First-principles data

[HSE06 ΔSCF on r2SCAN geometries] amorphous In-Ga-Zn oxide (In:Ga:Zn = 10:1:1), random atom, defect-free (remark: not checked against measurements; a learned potential made the glass): mean core-level binding-energy shift ΔEB of O 1s (5 sites bonded to 3 In and 1 Ga, zero at the O average of the defect-free film) = 0.16 eV, mean core-level binding-energy shift ΔEB of O 1s (4 sites bonded to 3 In and 1 Zn, zero at the O average of the defect-free film) = 0.28 eV, avg. ΔBE(O 1s) (8 sites bonded to 4 In, vs. mean O BE of the defect-free film) = 0.00 eV, average Zn 2p binding energy shift of 8 sites with respect to the Zn average in the defect-free film = 0.01 eV, minimum ΔEB(Zn 2p) over 8 sites, referenced to the mean for Zn in the defect-free film = -0.23 eV, highest Zn 2p core-level shift among 8 sites, relative to the mean Zn 2p binding energy of the defect-free film = 0.43 eV
[LAK ΔSCF on r2SCAN geometries] amorphous 1:1:2 indium-gallium-zinc oxide, O atom (neighbours Ga at 1.82 Å (which has 4 O), Zn at 1.89 Å (4 O), Zn at 2.03 Å (4 O)), defect-free, quenched sample 3 (remark: not checked against measurements; a learned potential made the glass): O 1s core-level binding energy shift relative to the O average in the defect-free film = -0.56 eV
[r2SCAN ΔSCF on r2SCAN+rVV10 geometries] bare Mo(110) surface, O atom (bonded to 3 Mo of the surface) of reacted N2O (split into N2 (on Mo) and O (on Mo)), coverage 0.89 per nm² (remark: not checked against measurements; other products may be lower): ΔEB(O 1s) relative to N-bonded O in N₂O gas with the surface's pre-adsorption work function added = -6.96 eV, initial-state O 1s chemical shift referenced to N-bonded O in the free N₂O molecule, after adding the surface's pre-adsorption work function = -1.74 eV, O 1s BE shift due to final-state effects, referenced to O bound to N in N₂O vapor (WF of the adsorbate-free surface added to the BE) = -5.22 eV
[r2SCAN ΔSCF] TiN(001)/m-HfO₂(010)/TiN(001) stack with 7.5 extra O atoms per nm², O atom (bonded to 2 Ti at 2.05 to 2.14 Å and 2 Hf at 2.17 to 2.18 Å; 2.1 Å into the monoclinic HfO2(010) from the electrode's outer plane) in a stack (remark: atoms' shifts narrowly missed their lab check; one small model of the interface; the shift's zero is unsure by a few tenths of an eV): O 1s peak shift towards higher binding energy from the average position in monoclinic HfO₂(010) at 3 to 5.5 Å from the metal surface = -0.89 eV
[HSE06 ΔSCF on r2SCAN geometries] low quartz (SiO₂), v_O–B_Si center, charge +1, atom: O with 3 Si at 1.77 to 1.82 Å, 1.8 Å from the defect (remark: such values missed their lab check; an unsure alignment): ΔEB(O 1s) relative to the perfect crystal = 3.03 eV
[HSE06 ΔSCF on r2SCAN geometries] amorphous 3:1:1 indium-gallium-zinc oxide, O atom (neighbours Ga at 1.81 Å (which has 4 O), In at 2.07 Å (5 O), In at 2.14 Å (6 O)), defect-free, quenched sample 2 (remark: not checked against measurements; a learned potential made the glass): O 1s core-level binding energy shift relative to the O average in the defect-free film = 0.40 eV
[HSE06 ΔSCF on r2SCAN geometries] monoclinic HfO2 (space group P21/c), Si on Hf's site, charge 0, atom: O with 1 Si at 1.71 Å and 3 Hf at 2.35 to 2.77 Å, 1.7 Å from the defect (remark: such values missed their lab check): O 1s core-level shift relative to the same site in the perfect crystal = 0.31 eV, O 1s core-level shift with respect to the site-averaged pristine bulk value = 0.57 eV
[r2SCAN ΔSCF] a-Al₂O₃ between two Mo(110) contacts (6.2 extra O/nm²), O atom (bonded to 1 Al at 1.88 Å and 3 Mo at 2.06 to 2.17 Å; 1.2 Å outside the electrode's outer plane) in a stack (remark: atoms' shifts narrowly missed their lab check; one small model of the interface; the stack has a lower, rebuilt form; the shift's zero is unsure by a few tenths of an eV): core-level shift (CLS) of O 1s from its mean binding energy in amorphous Al₂O₃ between 3 and 5.5 Å from the metal = -1.04 eV
[r2SCAN ΔSCF on HSE06 geometries] amorphous ZrO2 on amorphous Al2O3, O atom (bonded to 3 Al at 1.77 to 1.85 Å; 2.4 Å from the defect's centre; 3.7 Å into the amorphous Al2O3 from the interface) at an O vacancy (charge 0; 3.1 Å into the amorphous Al2O3 from the interface) in a stack (remark: atoms' shifts narrowly missed their lab check; one small model of the interface; includes a wider rearrangement of the stack; includes this model's interface dipole): O 1s core-level shift with respect to the mean binding energy in the interior of a-ZrO₂ without the defect = 1.08 eV
[r2SCAN ΔSCF] A-type La₂O₃, Si_La, charge +1, atom: O with 5 La at 2.38 to 2.86 Å, 3.6 Å from the defect (remark: such values missed their lab check): O 1s core-level shift relative to the same site in the perfect crystal = -0.19 eV, O 1s core-level shift with respect to the site-averaged pristine bulk value = -0.45 eV, initial-state O 1s binding-energy shift with respect to the corresponding site in the pristine crystal = -0.29 eV, core-hole screening component of the oxygen 1s XPS chemical shift vs. the same crystallographic site in the defect-free crystal = 0.10 eV
[HSE06 ΔSCF on r2SCAN+rVV10 geometries] adsorbate-free Si(100) with buckled Si-Si dimers in a p(2×2) arrangement, O atom (bonded to C and Al, and to Si of the surface) of intact adsorbed AlMe2(OiPr), coverage 0.85 per nm² (remark: not checked against measurements; at best metastable, as a reacted form is lower): chemical shift ΔEb of the O 1s photoelectron line, taking O attached to C and Al in gas-phase AlMe₂(OiPr) as zero = 0.78 eV
[r2SCAN ΔSCF on r2SCAN+rVV10 geometries] bare RuAl(110), O atom (bonded to C, and to Ru of the surface; one of 2 alike) of intact adsorbed Co(CO)3(NO), coverage 1.00 per nm² (remark: not checked against measurements; at best metastable, as a reacted form is lower): ΔEB(O 1s) relative to C-bonded O in Co(CO)₃(NO) gas with the surface's pre-adsorption work function added = -4.49 eV, initial-state O 1s chemical shift referenced to C-bonded O in the free Co(CO)₃(NO) molecule, after adding the surface's pre-adsorption work function = -1.04 eV, O 1s BE shift due to final-state effects, referenced to O bound to C in Co(CO)₃(NO) vapor (WF of the adsorbate-free surface added to the BE) = -3.45 eV
[r2SCAN ΔSCF] corundum (Al₂O₃), P_Al, charge 0, atom: O with 1 P at 1.73 Å and 3 Al at 1.88 to 2.18 Å, 1.7 Å from the defect (remark: such values missed their lab check): ΔEB(O 1s) relative to the perfect crystal = 0.64 eV, O 1s BE shift due to initial-state effects, relative to the perfect lattice = 1.21 eV, final-state contribution to the O 1s core-level shift relative to the perfect crystal = -0.57 eV
[r2SCAN ΔSCF] sandwich of non-crystalline Al₂O₃ between TiN(001) slabs (oxygen content raised by 5.2 atoms per nm²), O atom (bonded to 3 Al at 1.77 to 1.90 Å; 2.4 Å from the defect's centre; 4.1 Å into the amorphous Al2O3 from the electrode's outer plane) at an O vacancy (3.8 Å into the amorphous Al2O3 from the electrode's outer plane) in a stack (remark: atoms' shifts narrowly missed their lab check; one small model of the interface; the stack has a lower, rebuilt form): O 1s core-level shift (CLS) referenced to the same atom in the defect-free cell = 0.68 eV
[r2SCAN ΔSCF on HSE06 geometries] HfO₂ on (0001) GaN, O atom (bonded to 3 Hf at 2.02 to 2.14 Å; 4.0 Å into the amorphous HfO2 from the interface at the Ga face (0001) of GaN) in a stack (remark: atoms' shifts narrowly missed their lab check; one small model of the interface): ΔBE(O 1s) vs. the amorphous HfO₂ interior mean = 0.04 eV
[LAK ΔSCF on r2SCAN geometries] a-InGaZnO₄ obtained at a quenching rate of 270 K ps⁻¹, hydroxyl's O at interstitial H (charge +1) (remark: a learned potential made the glass; without the cell's charged background, about 0.2 eV higher per unit of positive charge; some sites include a lasting rearrangement of the glass): average O 1s binding energy shift of 32 sites with respect to the O average in the defect-free film = 1.70 eV, minimum ΔEB(O 1s) over 32 sites, referenced to the mean for O in the defect-free film = 0.46 eV, highest O 1s core-level shift among 32 sites, relative to the mean O 1s binding energy of the defect-free film = 2.60 eV, mean core-level binding-energy shift ΔEB of O 1s (6 sites bonded to 2 In and 1 Zn, zero at the O average of the defect-free film) = 1.56 eV, mean core-level binding-energy shift ΔEB of O 1s (4 sites bonded to 1 In and 1 Ga, zero at the O average of the defect-free film) = 1.88 eV, mean O 1s binding energy of the 6 sites bound to 1 In, 1 Ga and 1 Zn minus that of all O atoms in the defect-free film = 1.91 eV
[r2SCAN ΔSCF] a-In-Ga-O (cation ratio In:Ga = 1:5), O atom (neighbours Ga at 1.98 Å (which has 4 O), Ga at 2.09 Å (4 O), In at 2.14 Å (6 O), In at 2.28 Å (5 O); 2.52 Å from the defect) at an O vacancy holding two H (charge 0; as two H on metals; the missing O was bonded to 1 In and 3 Ga; nearest metals Ga at 2.1 Å, Ga at 2.1 Å, In at 2.3 Å, Ga at 2.8 Å and In at 3.5 Å) (remark: not checked against measurements; a learned potential made the glass): O 1s core-level binding energy shift relative to the O average in the defect-free film = -0.57 eV
[r2SCAN ΔSCF on HSE06 geometries] amorphous SiO₂ with an amorphous Al₂O₃ overlayer, O atom (bonded to 2 Si at 1.61 to 1.62 Å with an angle of 150°; 2.3 Å from the defect's centre; 6.5 Å into the amorphous SiO2 from the interface) at an O vacancy (charge +1; spin moment 1 μB; 5.9 Å into the amorphous SiO2 from the interface) in a stack (remark: atoms' shifts narrowly missed their lab check; one small model of the interface; the mean of any spin-split line; includes this model's interface dipole): O 1s core-level shift with respect to the mean binding energy in the interior of a-Al₂O₃ without the defect = 1.41 eV
[HSE06 ΔSCF on r2SCAN geometries] amorphous 2:1:1 indium-gallium-zinc oxide, O atom (neighbours Ga at 1.85 Å (which has 4 O), Zn at 1.90 Å (4 O), In at 2.22 Å (4 O), In at 2.32 Å (6 O); 3.49 Å from the defect) at an O vacancy holding one H (charge +1; as H on metal; the missing O was bonded to 1 In and 2 Ga; nearest metals In at 1.9 Å, Ga at 2.4 Å, Ga at 2.7 Å, Zn at 3.2 Å and Zn at 3.3 Å) (remark: not checked against measurements; a learned potential made the glass; without the cell's charged background, about 0.2 eV higher per unit of positive charge): O 1s core-level binding energy shift relative to the O average in the defect-free film = -0.01 eV
[r2SCAN ΔSCF] amorphous 1:3:2 indium-gallium-zinc oxide, O atom (neighbours Ga at 1.83 Å (which has 4 O), Ga at 1.87 Å (5 O), Ga at 1.96 Å (5 O)), defect-free, quenched sample 1 (remark: not checked against measurements; a learned potential made the glass): O 1s core-level binding energy shift relative to the O average in the defect-free film = -0.08 eV
[HSE06 ΔSCF] HfO2/nitrided SiO2 on Si(001), O atom (bonded to 2 Si at 1.65 to 1.69 Å with an angle of 153°; 2.8 Å from the defect's centre; 1.0 Å into the amorphous SiO2 from the Si/SiO2 interface at the channel's upper face) at a Si dangling bond (backed by three Si) (charge +1; 1.3 Å into the Si from the Si/SiO2 interface at the channel's upper face) in a stack (remark: atoms' shifts narrowly missed their lab check; one small model of the interface): O 1s core-level shift (CLS) referenced to the same atom in the defect-free cell = 0.38 eV
[HSE06 ΔSCF on r2SCAN geometries] a-In-Ga-O (cation ratio In:Ga = 2:1), O atom (of a hydroxyl; neighbours In at 2.17 Å (which has 6 O), In at 2.19 Å (6 O), In at 2.24 Å (6 O); H at 1.013 Å; 1.01 Å from the defect) at interstitial H (charge +1; as a hydroxyl; nearest metals In at 2.4 Å, In at 2.6 Å, In at 2.7 Å, In at 2.7 Å and Ga at 2.9 Å) (remark: a learned potential made the glass; without the cell's charged background, about 0.2 eV higher per unit of positive charge): O 1s core-level binding energy shift relative to the O average in the defect-free film = 1.32 eV
[r2SCAN ΔSCF] amorphous In-Ga-Zn oxide (In:Ga:Zn = 1:2:1), O atom (of a hydroxyl; neighbours Ga at 1.81 Å (which has 4 O), In at 2.09 Å (5 O); H at 1.025 Å; 1.02 Å from the defect) at an O vacancy holding two H (charge +2; as one H on metal and a hydroxyl; the missing O was bonded to 1 Ga and 3 Zn; nearest metals Zn at 1.8 Å, Zn at 1.9 Å, Zn at 2.1 Å, Ga at 2.4 Å and In at 3.4 Å) (remark: a learned potential made the glass; without the cell's charged background, about 0.2 eV higher per unit of positive charge): O 1s core-level binding energy shift relative to the O average in the defect-free film = 1.21 eV
[PBEsol ΔSCF on HSE06 geometries] (001)-oriented monoclinic HfO₂ on amorphous SiO₂, O atom (bonded to 1 Si at 1.71 Å and 2 Hf at 2.08 to 2.12 Å; 2.0 Å from the defect's centre; 0.1 Å into the monoclinic HfO2 from the interface) at an O vacancy (charge -1; spin moment 1 μB; 0.2 Å into the monoclinic HfO2 from the interface) in a stack (remark: atoms' shifts narrowly missed their lab check; one small model of the interface; the mean of any spin-split line): O 1s XPS peak shift on the binding-energy scale, measured from the mean position inside the defect-free monoclinic-phase HfO₂ = -0.12 eV
[r2SCAN ΔSCF] antiferrodistortive SrTiO₃, Y_Ti, charge -1, atom: O with 1 Ti at 1.85 Å, 1 Y at 2.14 Å and 4 Sr at 2.55 to 3.13 Å, 2.1 Å from the defect (remark: such values missed their lab check): O 1s core-level shift relative to the same site in the perfect crystal = -0.06 eV, O 1s core-level shift with respect to the site-averaged pristine bulk value = -0.05 eV, initial-state O 1s binding-energy shift with respect to the corresponding site in the pristine crystal = -0.23 eV, core-hole screening component of the oxygen 1s XPS chemical shift vs. the same crystallographic site in the defect-free crystal = 0.17 eV
[LAK ΔSCF on r2SCAN geometries] In₂O₃ with an amorphous structure, O atom (neighbours In at 2.05 Å (which has 4 O), In at 2.12 Å (6 O), In at 2.20 Å (5 O); 2.12 Å from the defect) at an O vacancy (charge +2; the missing O was bonded to 4 In; nearest metals In at 2.2 Å, In at 2.5 Å, In at 2.9 Å, In at 3.0 Å and In at 3.6 Å) (remark: not checked against measurements; a learned potential made the glass; without the cell's charged background, about 0.2 eV higher per unit of positive charge): O 1s core-level binding energy shift relative to the O average in the defect-free film = 0.58 eV
[r2SCAN ΔSCF on r2SCAN+rVV10 geometries] ZrO₂(-111) (monoclinic, hydroxylated, bridging OH at 4.5 nm⁻²), O atom (in C5H6OZr; bonded to H and Zr, and to Zr of the surface) of the adsorbed product of the step (O)2Zr(C5H5)(NMe2)* + H2O → (O)2Zr(C5H5)(OH)* + HNMe2 (earlier: ZrCp(NMe2)3 binds at O-H and loses NMe2 as HNMe2, then the grafted group loses NMe2 as HNMe2 to another O-H), coverage 0.75 per nm² (remark: not checked against measurements; the product may have lower forms): O 1s CLS relative to O coordinated to 2 H in an isolated H₂O molecule = -4.08 eV, O 1s binding-energy shift excluding final-state relaxation, relative to O coordinated to 2 H in gaseous H₂O = -0.62 eV, O 1s core-level shift minus its initial-state part, relative to O bonded to 2 H in gas-phase H₂O = -3.46 eV
[PBEsol ΔSCF on r2SCAN geometries] orthorhombic Hf₀.₅Zr₀.₅O₂ MIM structure (W(001) electrodes, O excess of 6.0 atoms/nm²), O atom (bonded to 1 W at 1.92 Å and 2 Zr at 2.09 Å; 1.7 Å into the orthorhombic Hf0.5Zr0.5O2 from the electrode's outer plane that the polarization points towards) in a stack (remark: atoms' shifts narrowly missed their lab check; one small model of the interface; the stack has a lower, rebuilt form; the shift's zero is unsure by a few tenths of an eV): O 1s core-level shift relative to the mean binding energy in orthorhombic Hf₀.₅Zr₀.₅O₂ 3 to 5.5 Å from the metal = -0.29 eV, initial-state part of the O 1s shift (relative to the mean line 3 to 5.5 Å from the metal in the orthorhombic Hf0.5Zr0.5O2) = 0.17 eV, final-state (screening) part of the O 1s shift (relative to the mean line 3 to 5.5 Å from the metal in the orthorhombic Hf0.5Zr0.5O2) = -0.46 eV
[PBEsol ΔSCF on HSE06 geometries] interface model of orthorhombic Hf₀.₅Zr₀.₅O₂(100) on a-Al₂O₃, O atom (bonded to 2 Al at 1.84 to 1.99 Å, 1 Zr at 2.13 Å and 1 Hf at 2.25 Å; at the interface) in a stack (remark: atoms' shifts narrowly missed their lab check; one small model of the interface; the alloy is an ordered stand-in): O 1s XPS chemical shift referenced to the mean line in the interior of the orthorhombic Hf₀.₅Zr₀.₅O₂ = 0.91 eV, initial-state part of the O 1s shift (relative to the mean line inside the orthorhombic Hf0.5Zr0.5O2) = 0.38 eV, final-state (screening) part of the O 1s shift (relative to the mean line inside the orthorhombic Hf0.5Zr0.5O2) = 0.53 eV
[HSE06 ΔSCF on r2SCAN geometries] tetragonal SnO, Hᵢ, charge +1, atom: O with 1 H at 0.99 Å and 3 Sn at 2.24 to 2.34 Å, 1.0 Å from the defect (remark: such values missed their lab check): ΔEB(O 1s) relative to the perfect crystal = 1.60 eV
[LAK ΔSCF on r2SCAN geometries] a-In-Ga-O (cation ratio In:Ga = 1:2), O atom (neighbours Ga at 1.88 Å (which has 5 O), Ga at 1.91 Å (5 O), In at 2.02 Å (5 O); 2.51 Å from the defect) at an O vacancy holding one H (charge -1; as H on metal; the missing O was bonded to 2 In and 2 Ga; nearest metals Ga at 1.9 Å, Ga at 2.4 Å, In at 2.5 Å, In at 2.6 Å and In at 2.7 Å) (remark: not checked against measurements; a learned potential made the glass; metals trap two of the electrons, and in HSE06 such forms are almost never as stable as charge +1; without the cell's charged background, about 0.2 eV higher per unit of positive charge): O 1s core-level binding energy shift relative to the O average in the defect-free film = -0.27 eV
[HSE06 ΔSCF on r2SCAN geometries] ordered Hf₀.₅Zr₀.₅O₂ (space group Pc, #7), Pt_Hf, polar orthorhombic phase, Hf and Zr in alternate (001) planes, charge -2, atom: O with 1 Pt at 1.98 Å, 1 Hf at 2.07 Å and 1 Zr at 2.12 Å, 2.0 Å from the defect (remark: such values missed their lab check): O 1s core-level shift relative to the same site in the perfect crystal = -0.05 eV, O 1s core-level shift with respect to the site-averaged pristine bulk value = -0.29 eV